r2SCAN meta-GGA predicts that amorphous Zr₇₃Cu₂₇ (at.%) (remark: a learned potential made the glass) has a Young's modulus of 55.057 GPa.
r2SCAN meta-GGA predicts that amorphous Co₉₀Zr₁₀ (remark: a learned potential made the glass; the density missed its lab check) has a Young's modulus of 127.303 GPa, a mean coordination by solid-angle shells of 12.520 and a mean bond length by solid-angle shells of 2.578 Å.